Task: estimate the HSE06 on r2SCAN geometries result for an O atom (bonded to 1 In and 3 Zn at 1.96 to 2.12 Å) in a-InGaZnO (In:Ga:Zn = 5:1:6) (pristine, quenched model 5) (remark: such values missed their lab check; a learned potential made the glass).
Answer: quadrupole coupling C_Q of ¹⁷O 2.16 MHz

Task: estimate the HSE06 on r2SCAN geometries result for an O atom (bonded to 2 Ga and 1 Zn; 3.31 Å from the defect) at an O vacancy (charge +2; the missing O was bonded to 2 In and 1 Ga; nearest metals In at 1.7 Å, Ga at 2.1 Å, In at 2.5 Å, Ga at 2.8 Å and Zn at 3.0 Å) in a-InGaZnO (In:Ga:Zn = 2:3:1) (remark: such values missed their lab check; a learned potential made the glass; includes a lasting rearrangement of the glass).
Answer: quadrupole coupling C_Q of ¹⁷O 5.88 MHz

Task: estimate the HSE06 on r2SCAN geometries result for an O atom (bonded to 2 Ga and 1 Zn at 1.87 to 1.93 Å) in a-InGaZnO (In:Ga:Zn = 1:2:1) (pristine, quenched model 7) (remark: such values missed their lab check; a learned potential made the glass).
Answer: quadrupole coupling C_Q of ¹⁷O 4.92 MHz

Task: estimate the r2SCAN meta-GGA result for an O atom (bonded to 4 In; 3.16 Å from the defect) at interstitial H (charge -1; as H on metal; nearest metals In at 1.8 Å, In at 2.0 Å, In at 2.1 Å, Ga at 3.2 Å and In at 3.5 Å) in amorphous oxide of In and Ga in the atomic ratio 2:1 (remark: such values missed their lab check; a learned potential made the glass; usually not the lowest form at this charge).
Answer: quadrupole coupling C_Q of ¹⁷O 2.59 MHz and field-gradient asymmetry η 0.67

Task: estimate the HSE06 on r2SCAN geometries result for an O atom (bonded to 3 Ga at 1.85 to 2.00 Å) (the lower in coupling of 2 such) in Ga$_2$O$_3$ with an amorphous structure (pristine, quenched model 5) (remark: such values missed their lab check; a learned potential made the glass).
Answer: quadrupole coupling C_Q of ¹⁷O 5.28 MHz

Q: What does r2SCAN meta-GGA give for an O atom (bonded to 3 In and 1 Zn at 2.03 to 2.25 Å) in a-InGaZnO (In:Ga:Zn = 3:2:1) (pristine, quenched model 5) (remark: such values missed their lab check; a learned potential made the glass; the sign means little, as η is near 1)?
A: The quadrupole coupling C_Q of ¹⁷O is -1.75 MHz and the field-gradient asymmetry η is 0.94.

Q: What does LAK on r2SCAN geometries give for an O atom (bonded to 4 In; 2.88 Å from the defect) at an O vacancy (charge +2; the missing O was bonded to 3 In; nearest metals In at 2.1 Å, In at 2.2 Å, In at 2.4 Å, In at 2.8 Å and In at 3.3 Å) in amorphous In2O3 (remark: such values missed their lab check; a learned potential made the glass)?
A: The quadrupole coupling C_Q of ¹⁷O is 2.39 MHz.

Q: What does HSE06 on r2SCAN geometries give for an O atom (bonded to 2 In and 1 Ga; 3.34 Å from the defect) at interstitial H (charge +1; as a hydroxyl; nearest metals In at 2.7 Å, In at 2.7 Å, In at 2.8 Å, Ga at 3.0 Å and Ga at 3.4 Å) in amorphous In-Ga oxide (In:Ga = 1:1) (remark: such values missed their lab check; a learned potential made the glass; the sign means little, as η is near 1)?
A: The quadrupole coupling C_Q of ¹⁷O is 4.83 MHz.

Q: What does HSE06 on r2SCAN geometries give for an O atom (bonded to 2 In and 1 Ga; to 2 In and 2 Ga without the defect; 2.63 Å from the defect) at an O vacancy (charge +2; the missing O was bonded to 3 Ga; nearest metals Ga at 1.6 Å, Ga at 2.0 Å, Ga at 2.1 Å, In at 2.9 Å and Ga at 3.6 Å) in amorphous In-Ga oxide (In:Ga = 1:5) (remark: such values missed their lab check; a learned potential made the glass)?
A: The quadrupole coupling C_Q of ¹⁷O is 3.56 MHz.

Q: What does r2SCAN meta-GGA give for an O atom (bonded to 2 Ga and 1 Zn at 1.81 to 1.95 Å) in amorphous Ga-Zn oxide (Ga:Zn = 1:1) (defect-free, quenched sample 3) (remark: such values missed their lab check; a learned potential made the glass)?
A: The quadrupole coupling C_Q of ¹⁷O is 6.13 MHz and the field-gradient asymmetry η is 0.35.

Q: What does LAK on r2SCAN geometries give for an O atom (bonded to 3 Ga; 3.21 Å from the defect) at an O vacancy (charge 0; the missing O was bonded to 1 In, 2 Ga and 1 Zn; nearest metals Ga at 1.5 Å, Zn at 1.7 Å, Ga at 2.3 Å, In at 2.3 Å and Ga at 3.5 Å) in amorphous In-Ga-Zn oxide (In:Ga:Zn = 1:4:1) (remark: such values missed their lab check; a learned potential made the glass)?
A: The quadrupole coupling C_Q of ¹⁷O is 5.86 MHz.

Task: estimate the HSE06 on r2SCAN geometries result for an O atom (bonded to 4 Ga; 3.73 Å from the defect) at interstitial H (charge -1; as H on metal; nearest metals Ga at 1.7 Å, Zn at 1.7 Å, Ga at 3.0 Å, Ga at 3.1 Å and Ga at 3.2 Å) in amorphous oxide of Ga and Zn in the atomic ratio 5:1 (remark: such values missed their lab check; a learned potential made the glass; usually not the lowest form at this charge; includes a lasting rearrangement of the glass).
Answer: quadrupole coupling C_Q of ¹⁷O -2.22 MHz

Q: What does r2SCAN meta-GGA give for an O atom (bonded to 1 In, 1 Ga and 2 Zn; 3.62 Å from the defect) at interstitial H (charge +1; as a hydroxyl; nearest metals Zn at 2.3 Å, Zn at 2.4 Å, Zn at 2.6 Å, In at 2.8 Å and Zn at 3.0 Å) in amorphous In-Ga-Zn oxide (In:Ga:Zn = 5:1:3) (remark: such values missed their lab check; a learned potential made the glass)?
A: The quadrupole coupling C_Q of ¹⁷O is -3.99 MHz and the field-gradient asymmetry η is 0.27.

Q: What does r2SCAN meta-GGA give for an O atom (bonded to 4 Zn at 1.93 to 2.01 Å) in amorphous Ga-Zn oxide (Ga:Zn = 1:5) (defect-free, quenched sample 7) (remark: such values missed their lab check; a learned potential made the glass)?
A: The quadrupole coupling C_Q of ¹⁷O is -2.85 MHz and the field-gradient asymmetry η is 0.69.

Task: estimate the r2SCAN meta-GGA result for an O atom (bonded to 2 In and 2 Zn; 3.25 Å from the defect) at interstitial H (charge -1; as H on metal; nearest metals Zn at 1.7 Å, In at 1.9 Å, Zn at 2.7 Å, Zn at 2.8 Å and Zn at 3.0 Å) in amorphous In-Zn oxide (In:Zn = 1:5) (remark: such values missed their lab check; a learned potential made the glass; usually not the lowest form at this charge; includes a lasting rearrangement of the glass).
Answer: quadrupole coupling C_Q of ¹⁷O 2.83 MHz and field-gradient asymmetry η 0.75

Task: estimate the HSE06 on r2SCAN geometries result for an O atom (bonded to 2 In and 2 Ga at 1.86 to 2.62 Å) in amorphous oxide of In and Ga in the atomic ratio 1:2 (pristine, quenched model 3) (remark: such values missed their lab check; a learned potential made the glass).
Answer: quadrupole coupling C_Q of ¹⁷O -2.85 MHz